With r2SCAN, we obtain for LaCu4In (space group F-43m) (-2% biaxial strain in the (001) plane) (remark: without LO-TO splitting) a highest Γ-point phonon frequency of 226 1/cm. Calculations on orthorhombic NiSi₂ (space group #58) with r2SCAN (remark: without LO-TO splitting) yield a highest Γ-point phonon frequency of 430 1/cm. Calculations on rhombohedral ordered In₀.₆Al₀.₄As₀.₂Sb₀.₈ (space group #160) (-2% biaxial strain in the (10-10) plane) with PBEsol (remark: without LO-TO splitting) yield a highest Γ-point phonon frequency of 356 1/cm. With HISS, we obtain for A15 V₃Ga (+5.4% shear strain between [110] and [001]) (remark: doubtful: the cells may differ in a second way, such as a distortion that only some of them made, so their differences needn't come from the stated change; without LO-TO splitting) a highest Γ-point phonon frequency of 311 1/cm. Calculations on tetragonal BeCd₂S₂Se (space group #119) with PBEsol (remark: without LO-TO splitting) yield a highest Γ-point phonon frequency of 501 1/cm. Calculations on hexagonal Zn₃Al (space group #187) with LDA (remark: without LO-TO splitting) yield a highest Γ-point phonon frequency of 191 1/cm. Calculations on triclinic Sr₄HfGe₃O₁₂ (space group #2) (on the lattice of Ca4HfGe3O12) with PBEsol (remark: without LO-TO splitting) yield a highest Γ-point phonon frequency of 910 1/cm. Calculations on trigonal HgZn₅S₆ (space group #156) with r2SCAN (remark: without LO-TO splitting) yield a highest Γ-point phonon frequency of 341 1/cm. Calculations on tetragonal HfTiIn (space group #129) (on the lattice of HfZrIn) with PET-OMat-S (machine-learned potential) (remark: without LO-TO splitting) yield a highest Γ-point phonon frequency of 181 1/cm. Calculations on cubic antiperovskite Ca₃AuN (-2.4% uniaxial strain along [001]) with PBEsol (remark: without LO-TO splitting) yield a highest Γ-point phonon frequency of 397 1/cm. Calculations on tetragonal InPO₄ (space group #82) with r2SCAN (remark: without LO-TO splitting) yield a highest Γ-point phonon frequency of 1036 1/cm. With PET-OMat-S (machine-learned potential), we obtain for trigonal Sb₅AlN₃P₃ (space group #156) (on the lattice of In5AlN3P3) (remark: without LO-TO splitting) a highest Γ-point phonon frequency of 617 1/cm.